DFT results

## AuAl (Pnma), Ag substituting for Au, 25% Ag
r2SCAN+rVV10 results
remark: doubtful: the cells may differ in a second way, such as a distortion that only some of them made, so their differences needn't come from the stated change
density of states within about 0.4 eV of the Fermi level: 0.206 states/eV per atom

## Hf₂Ga₂Al (#43), neutral aluminum-on-hafnium antisite defect, calculated in a cell of 30 atoms
r2SCAN results
density of states within about 0.4 eV of the Fermi level: 0.425 states/eV per atom

## Ag₄Cu (#129), (101) surface plane, 11.3 Å thick layer
r2SCAN results
remark: doubtful
work function: 4.21 eV

## Sc₂NiIn₂Sn₄ (#65), (100) surface plane, 8.5 Å thick layer
SG4 results
work function: 4.09 eV

## IrRhCuSi (#216), neutral vacancy on the copper sublattice, calculated in a cell of 32 atoms
PBEsol results
remark: doubtful: the average over energy may be far from the value at the Fermi level itself, and can even change the other way
density of states within about 0.4 eV of the Fermi level: 0.492 states/eV per atom

## MnNi5 (Cmmm), (010) surface, 5.2 Å film
HSE06 results
magnetic moment: 1.37 μB per atom

## Al₃BAs₂P₂ (#8)
GAM results
bulk modulus: 83 GPa

## Pb8S7Se (Cmmm)
HSE06 results
computed widest gap near the Fermi level: 0.812 eV
computed gap between filled and empty levels: 0.812 eV

## PtNi₅Al₆ (#47), neutral platinum-on-aluminum antisite defect (next to 6 Al, 6 Ni and 2 Pt), calculated in a cell of 24 atoms
r2SCAN results
density of states within about 0.4 eV of the Fermi level: 0.455 states/eV per atom

## W₃MoS₂Se₆ (#187), neutral molybdenum self-interstitial, calculated in a cell of 36 atoms
TPSSh results
remark: doubtful: the step to a band edge, which was taken from another method's bands, may not hold here
computed gap between filled and empty levels: 0.000 eV

## CaNiAsN (#129), barium replacing calcium, 1-in-8 replacement
r2SCAN results
lattice constant a: 3.740 Å
lattice constant c: 8.690 Å
mean distance from the doped site to its 5 nearest neighbours: 2.745 Å
change in volume per atom: 2.965 %

## Ti₅Te₄ (#87), cobalt replacing titanium (7-fold site), 1-in-15 replacement
r2SCAN results
substitution energy: 1.59 eV

## SrNbNO₂ (#46), germanium replacing nitrogen, 1-in-6 replacement
HSE06 results
remark: doubtful: it includes the strain energy of another functional's geometry
substitution energy: 5.66 eV

## CsRbOsO₄ (#82)
r2SCAN results
computed widest gap near the Fermi level: 1.721 eV
computed gap between filled and empty levels: 1.721 eV

## Y₈SiTe₃Se₃ (#166)
rev-vdW-DF2 results
density of states within about 0.4 eV of the Fermi level: 0.467 states/eV per atom

## CaPtGeSi2 (I4mm), Zn substituting for Ge, 1 in 9
r2SCAN results
density of states within about 0.4 eV of the Fermi level: 0.274 states/eV per atom

## Ti₄SnN₂O (#187), (112̄0) surface plane, 6.1 Å thick layer
LDA results
density of states within about 0.2 eV of the Fermi level: 0.722 states/eV per atom

## MgAl2Se3S (Cm)
SCAN results
remark: doubtful
hole mass (harmonic mean over directions): 0.782 m_e

## NiIn₂SnO₆ (#146)
PBEsol results
largest spin moment on one atom: 1.550 μB

## SrIrSi (P213)
PBEsol results
density of states within about 0.4 eV of the Fermi level: 0.592 states/eV per atom

## KNa2VSe4, (100) film, about 11 Å thick (on the ordered crystal's own axes), with Te for the outermost Se
r2SCAN results
ionization energy: 5.65 eV

## MnCo3Al4 (P4/mmm), (110) surface, 10.0 Å film
PBEsol results
density of states within about 0.2 eV of the Fermi level: 0.608 states/eV per atom
spin polarisation near the Fermi level: -13.34 %
largest spin moment on one atom: 2.799 μB

## Ru2BiO6 (P-31m), (11-20) surface, 7.8 Å film
r2SCAN results
mean distance to the nearest neighbour: 1.932 Å
distance between the film's outermost nuclei: 6.973 Å
shortest distance between two atoms: 1.768 Å

## TmAl₃ (#221)
r2SCAN results
computed band gap: 0.00 eV

## La₂MnRh₃Sb₄ (#115), neutral vacancy on the antimony sublattice (site 3 of 3), relative to the pure elements, supercell of 30 atoms
vdW-DF-C09 results
remark: doubtful: it includes the strain energy of another functional's geometry
formation energy: 2.25 eV

## VMoC (#156), neutral vacancy on the vanadium sublattice, calculated in a cell of 27 atoms
LDA results
density of states within about 0.4 eV of the Fermi level: 0.587 states/eV per atom

## LaNiO₃ (#15)
PBEsol results
density of states within about 0.2 eV of the Fermi level: 0.382 states/eV per atom
spin polarisation near the Fermi level: -16.49 %

## Zn2Pt19Ag15 (Cm), middle pair
BEEF-vdW results
density of states within about 0.4 eV of the Fermi level: 0.702 states/eV per atom

## Sr₂Pd₅P₂ (#123), neutral vacancy on the palladium sublattice (12-fold site), calculated in a cell of 36 atoms
r2SCAN results
density of states within about 0.4 eV of the Fermi level: 0.366 states/eV per atom

## MgSc₂RuC (#123), neutral magnesium self-interstitial, relative to the pure elements, supercell of 30 atoms
r2SCAN results
formation energy: 6.12 eV

## P4N3Cl11 (R3), O substituting for N, 1 in 6
r2SCAN results
lattice constant a: 10.69 Å
lattice constant c: 15.09 Å
mean distance from the doped site to its 2 nearest neighbours: 1.611 Å
change in volume per atom: 1.681 %

## SrHOI (#186), neutral iodine self-interstitial, calculated in a cell of 32 atoms
PBEsol results
net spin moment of the cell: 1 μB
largest spin moment on one atom: 0.309 μB